Simulation summary

a-InGaZnO4 (low density, 5.24 g/cc), O atom (of a hydroxyl; neighbours Zn at 2.08 Å (which has 4 O), In at 2.21 Å (6 O), In at 2.47 Å (6 O); H at 0.976 Å; 0.98 Å from the defect) at an O vacancy holding two H (charge +2; as one H on metal and a hydroxyl; the missing O was bonded to 1 In, 1 Ga and 1 Zn; nearest metals Ga at 1.6 Å, Zn at 2.0 Å, Zn at 3.0 Å, In at 3.0 Å and In at 3.6 Å) by LAK on r²SCAN geometries (remark: such values missed their lab check; a learned potential made the glass) => C_Q(¹⁷O) -5.62 MHz, EFG asymmetry parameter η 0.67
interstitial-type H defect near the boundary of non-crystalline HfO2 on non-crystalline SiO2, depth of 0.7 Å in amorphous SiO2 from interface 2, 1 O neighbor(s) in charge state +1, 1 Hf neighbor(s) in charge state -1 by HSE06 (remark: one site in one model; the H stays a proton, with its electrons on the stack's own atoms; its depth differs with its charge; this method missed its lab check) => effective Hubbard correlation energy U of the defect at charge 0 -2.92 eV
Nb(110) + 0.8 Br nm⁻² (terrace), etch step *NbBr + *Br → NbBr2(g) (the Nb is an adatom, and takes Br from the terrace), surface area of 1.23 nm² per cell by r²SCAN+rVV10 (remark: not checked against measurements) => forward activation energy 0.41 eV, backward barrier from the adsorbed product state 0.37 eV
amorphous In-Ga-Zn oxide (In:Ga:Zn = 4:2:3), O atom (bonded to 3 In and 1 Zn; 3.32 Å from the defect) at an O vacancy (charge +2; the missing O was bonded to 2 In, 1 Ga and 1 Zn; nearest metals Zn at 2.0 Å, In at 2.2 Å, Ga at 2.3 Å, In at 2.6 Å and Zn at 3.1 Å) by HSE06 on r²SCAN geometries (remark: such values missed their lab check; a learned potential made the glass) => C_Q(¹⁷O) 3.87 MHz
the gas-phase reaction Ti(C5Me5)(OiPr)3 → Ti(C5Me5)(OH)(OiPr)2 + propene by ωB97M(2)//PBE0-D3(BJ) (remark: not checked against measurements) => enthalpy of reaction at 298 K 78.7 kJ/mol
the aqueous reaction H2O2 + SiH(GeH3)3 → H2O + Si(OH)(GeH3)3, undissociated molecules at 1 mol/L in pure water, no explicit solvent by ωB97M-V/C-PCM//B3LYP-D4 (remark: checked against only a few measurements) => G(products) − G(reactants) at 25 °C -394.5 kJ/mol
clean Ge(111)-(2×2) adatom reconstruction, reaction SiH3CH3(g) → SiH2CH3* + H* (dissociative adsorption; SiH2CH3 goes to the Ge rest atom and H to the Ge adatom) at an adatom and the nearest rest atom (bare Ge and bare Ge), A = 1.66 nm² per surface cell by r²SCAN+rVV10 => d(Si-Ge) of the new bond, product 2.39 Å, d(H-Ge) of the new bond, product 1.55 Å
gas-phase reaction SeH(NHMe) → Se + MeNH2 by transition-state theory on ωB97M-V//PBE0-D3(BJ) (remark: not checked against measurements; the products need a change of spin) => log10(k∞/s⁻¹) at 200 °C -3.6, log10(k∞/s⁻¹) at 300 °C -0.7, log10(k∞/s⁻¹) at 400 °C 1.4
first transition state in the aqueous cleavage of the Si-Si bond of SiH(SiH3)2-SiH3 (a cluster model of silicon) by water (helped by ethylenediamine), 3 further explicit waters, etchant at 1 mol/L, associative path; at this point: Si-O forms by ωB97M-V/SMD//B3LYP-D4 => Wiberg index of the scissile Si–Si bond to the leaving group 0.98, IAO net charge q(Si) of the central atom 0.15 e, IAO charge on the leaving Si 0.39 e, Wiberg bond index (WBI) for the incipient Si–O bond 0.20
amorphous indium gallium zinc oxide with an atomic ratio of In:Ga:Zn = 2:1:2, Zn atom (neighbours O at 1.88, 1.92, 2.07 and 2.17 Å; nearest metal In at 2.89 Å), pristine structure from quench run 1 by HSE06 ΔSCF on r²SCAN geometries (remark: not checked against measurements; a learned potential made the glass) => Zn 2p core-level binding energy shift relative to the Zn average in the defect-free film -0.05 eV
Sn-doped polar orthorhombic (Pca2_1) ZrO2 with Sn on 3.12% of the cation sites and uncompensated vacancies on 1.56% of the O sites, zero stress, single Zr31SnO63 SQS cell, homogeneous polarization switching with polar and spacer layers interchanged by HSE06 on r²SCAN+rVV10 geometries => theoretical energy gap (at the transition state) 3.70 eV
clean Si(001)-2×1, band of the Si-Si stretch of SiH3 bonded to Si (mixed with the motion of the slab's own bonds; one mode per cell) at the reacting site after the step SiH4(g) → SiH3* + H* (at the two atoms of one dimer (bare Si and bare Si)), 2.4 nm² cell by PBEsol (remark: the product may have lower forms) => mean bond distance of the stretching bonds 2.351 Å
isolated Cr atom on substrate-free 1H-WSe2 single layer with two side-by-side through-thickness Se divacancies, at its landing site by r²SCAN+rVV10 (remark: this method missed its lab check) => vertical distance from the sheet midplane 2.04 Å
gaseous CFCl⁺, doublet, cation of: chlorofluoromethylene by ωB97X-D3(BJ) => C–F interatomic distance 1.229 Å, C–Cl interatomic distance 1.586 Å, Cl–C–F angle 129 °
amorphous indium-zinc oxide (1:1 In:Zn), O atom (neighbours Zn at 1.95 Å (which has 4 O), Zn at 1.96 Å (5 O), In at 2.14 Å (4 O), In at 2.62 Å (6 O); 2.73 Å from the defect) at interstitial H (charge -1; as H on metal; nearest metals In at 1.8 Å, Zn at 2.3 Å, Zn at 2.6 Å, Zn at 2.7 Å and In at 3.2 Å) by HSE06 on r²SCAN geometries (remark: such values missed their lab check; a learned potential made the glass; usually not the lowest form at this charge) => C_Q(¹⁷O) -1.42 MHz, EFG asymmetry parameter η 0.57
intermediate in the aqueous cleavage of the Sc-O bond of Sc(OH)2(H2O)-OSc(OH)2(H2O) (a cluster model of Sc2O3) by HF with H3O⁺, 3 further explicit waters, etchant at 1 mol/L, its parts already together, a path on which the metal first binds the new group; at this point: with the bond whole and a new group other than water on the metal by B3LYP-D4/C-PCM => interatomic distance r(Sc-O) for the bond to the departing group 2.093 Å, d(Sc–F) of the new bond 1.932 Å, angle between the newly bound group and the leaving group at the reaction center 99 °
reaction Ru(C6H6)(tmm)* → Ru(CH2C(CH)CH2)(C6H6)* + H* on Ru(0001) precovered with 12.6 O per nm², 1.59 nm² cell, tmm: trimethylenemethane by rev-vdW-DF2 (remark: this method missed its lab check on clean surfaces' barriers; the barrier may be too low, as DFT didn't follow the whole path; it binds differently on the clean surface; the clean surface's cell may differ in width) => transition-state destabilisation relative to the clean surface, both energies referenced to the gas (positive = less stable) 1.25 eV
Si-doped wurtzite GaN with Si on 18.8% of cation sites and charge-compensating vacancies on 6.25% of cation sites, zero stress, one Ga36Si9N48 special quasirandom structure (SQS) by r²SCAN+rVV10 => effective coordination number around Ga 3.9, mean Ga bond length 1.935 Å, effective coordination number around Si 3.8, mean Si bond length 1.754 Å, effective coordination number around N 3.6, mean N bond length 1.882 Å
an isolated pair of neutral B and Rb atoms, lowest electronic state found, relative to the separate atoms by scalar-relativistic PBE0 (remark: not checked against measurements) => interaction energy at a separation of 0.9 Å 69.73 eV, interaction energy at a separation of 1 Å 45.14 eV, interaction energy at a separation of 1.1 Å 29.34 eV, interaction energy at a separation of 1.2 Å 19.29 eV, interaction energy at a separation of 1.3 Å 12.91 eV, interaction energy at a separation of 1.4 Å 8.798 eV
amorphous In-Ga-Zn oxide (In:Ga:Zn = 5:1:6), O atom (neighbours In at 2.05 Å (which has 3 O), In at 2.08 Å (5 O), In at 2.22 Å (6 O); 3.63 Å from the defect) at an O vacancy (charge +1; the missing O was bonded to 2 In and 2 Zn; nearest metals In at 2.0 Å, Zn at 2.1 Å, In at 2.2 Å, Zn at 2.6 Å and Ga at 3.6 Å) by HSE06 on r²SCAN geometries (remark: a learned potential made the glass; this form is never the stable one in HSE06) => spin-up minus spin-down s-electron count in the atomic PAW sphere 0.004 electrons, l = 1 projected spin population in the atom's PAW augmentation sphere 0.063 electrons
unsupported c-HfO2(111) film (P-43m, 8 cation layers), symmetry-restricted, without adsorbates by r²SCAN+rVV10 (remark: not checked against measurements; keeps its phase only while its symmetry is held) => CN_eff (cation layer 7 from the higher-E_vac side) 7.4, CN_eff (cation layer 8 from the higher-E_vac side) 6.6
gas-phase dissociation TiCp(NMe2) → TiCp + NMe2 by B2GP-PLYP-D3(BJ)//ωB97X-D3(BJ) (remark: not checked against measurements; a ground state's spin is unsure) => dissociation energy at 0 K 3.70 eV
reaction Al(EtCp)* → Al* + (EtCp)* on Al/Co-terminated CoAl(110) by harmonic transition-state theory on RPBE//rev-vdW-DF2 (remark: DFT didn't follow the whole path) => lg(k_fwd/s⁻¹) at 200 °C -3.8, lg(k_fwd/s⁻¹) at 300 °C -1.0, lg(k_fwd/s⁻¹) at 400 °C 1.0, log10 k_b (s⁻¹ per site, unit coverages) at 300 °C 8.5, log10 γ at 300 °C, γ = reaction probability per gas-surface collision -0.2
monolayer of MoS2, one impact of a neutral 5 eV H atom, incident along the normal, on a line that passes 1.44 Å from S at the top and 1.89 Å from S at the top, slab at 0 K, depths below the host's highest atom, negative above it by r²SCAN molecular dynamics (remark: one trajectory, not a mean) => PE gain (t = 0.3 fs) -0.05 eV, PE gain (t = 2.3 fs) -0.08 eV, PE gain (t = 4.3 fs) -0.15 eV, PE gain (t = 6.3 fs) -0.23 eV, PE gain (t = 8.3 fs) 0.27 eV, PE gain (t = 10.5 fs) 0.55 eV